{"compound": "LiNiSbO₄ (1 1 0)", "space_group": "#74", "method": "r2SCAN meta-GGA", "remark": "may be polar", "surface formation energy [J/m2]": 1.25}
{"compound": "GaTi₄N₃", "space_group": "#194", "method": "DFT (PBEsol)", "ΔH_f [eV/atom]": -1.65}
{"compound": "BaSrInNbO₆", "space_group": "#216", "method": "r2SCAN meta-GGA", "theoretical density [g/cm3]": 6.27, "E_compound − E_competing phases [meV atom⁻¹]": 23, "cohesive energy (E_coh) [eV/atom]": 5.85}
{"compound": "PbMoO₂ (0 0 1)", "space_group": "#12", "method": "r2SCAN meta-GGA", "electron work function [eV]": 3.30}
{"compound": "NASICON Nb₂(PO₄)₃", "method": "r2SCAN+rVV10", "remark": "the magnetic order is undecided", "magnetic moment [μB/atom]": 0.06}
{"compound": "MnPd₄ (1 2 1)", "space_group": "#87", "method": "r2SCAN meta-GGA", "remark": "on (121), S next to Mn and Pd, H to Pd", "r2SCAN dissociative adsorption energy of H₂S (adjacent fragments) [eV]": -1.58}
{"compound": "CaZn₂(PO₄)₂", "space_group": "#2", "method": "an estimate of Ce³⁺'s light (r2SCAN+U ΔSCF and a learned potential's force constants)", "estimated ΔE_Stokes(Ce³⁺) [eV]": 0.25, "estimated FWHM of each of the two Ce³⁺ emission bands at 300 K [meV]": 201}
{"compound": "W₃Al₂Si₄ (0 0 1)", "space_group": "#5", "method": "the study of adsorption in HSE06 (starting from r2SCAN's structures)", "HSE06 adsorption energy of O [eV]": -1.233}
{"compound": "La₁₀Sb₃Te₃", "space_group": "#189", "method": "r2SCAN+rVV10", "bulk modulus K [GPa]": 59}
{"compound": "K6MnTe4", "space_group": "P63mc", "system": "(11-20) surface", "method": "r2SCAN+rVV10", "surface formation energy [J/m2]": 0.32}
{"compound": "MgSbF₅", "space_group": "#14", "system": "start: r²SCAN", "method": "GW (G0W0 from r2SCAN)", "calculated E_g [eV]": 7.66}
{"compound": "Zr₄Rh₂N", "space_group": "#227", "method": "r2SCAN meta-GGA", "theoretical density [g/cm3]": 8.16, "E_compound − E_competing phases [meV atom⁻¹]": -4, "cohesive energy (E_coh) [eV/atom]": 6.58, "DOS at the Fermi level [per eV per atom]": 0.88}
{"compound": "CrTiBr₆", "space_group": "#163", "method": "r2SCAN+rVV10", "bulk modulus K [GPa]": 18}
{"compound": "rock salt HfN", "lab value": "linear thermal expansion coefficient = 6.9 10⁻⁶/K (fcc)", "method": "r2SCAN meta-GGA", "r2SCAN full-QHA average linear CTE at 300 K [ppm/°C]": 7.1, "fraction of the positive contribution to thermal expansion canceled by modes with negative Grüneisen parameters at 300 K (r2SCAN) [%]": 0.00}
{"compound": "Mg₂AlCr₃S₈ (01-12)", "space_group": "#166", "method": "r2SCAN meta-GGA", "r2SCAN molecular adsorption energy of CH₄ [eV]": -0.26}
{"compound": "pyrochlore Sc₂Ge₂O₇", "method": "G0W0 from r2SCAN", "offset of the lowest direct bandgap above the fundamental bandgap in one-shot GW before excitonic corrections [eV]": 0.10}
{"compound": "Hf₅Sb₃ (21-30)", "space_group": "#193", "method": "r2SCAN meta-GGA", "surface formation energy [J/m2]": 1.20}
{"compound": "Cu₈Mg₄Ge₄Te₁₅Se (3 0 -1)", "space_group": "#8", "method": "r2SCAN meta-GGA", "remark": "may be polar", "surface formation energy [J/m2]": 0.40}
{"compound": "BiZr₄Te₃ (0 0 1)", "space_group": "#59", "method": "r2SCAN meta-GGA", "remark": "on (001), next to Zr", "r2SCAN dissociative adsorption energy of H₂ (adjacent fragments) [eV]": 0.32}
{"compound": "Cu₂₄Ta₇NbSe₃₂", "space_group": "#215", "method": "r2SCANh", "magnetic moment [μB/atom]": 0.00}
{"compound": "Ni3Ti-type TiPd₃", "system": "hydrogen interstitial (Hᵢ)", "method": "r2SCAN meta-GGA", "H binding energy (one added atom) [eV]": -0.41, "volume occupied by a single inserted H atom [Å³]": 3.2, "change in total magnetization of the cell upon insertion of one H atom [μ_B]": 0.00}
{"compound": "Mg₄Zn₁₂Se₁₅S", "space_group": "#8", "method": "r2SCANh", "ΔH_f [eV/atom]": -1.05}
{"compound": "Lu17Al6TaO36", "space_group": "P1", "method": "r2SCAN meta-GGA", "shear modulus [GPa]": 77, "tensile modulus [GPa]": 202}
{"compound": "Fe₅Ga₂Ge", "space_group": "#139", "method": "r2SCAN meta-GGA", "shear modulus [GPa]": 65, "tensile modulus [GPa]": 169}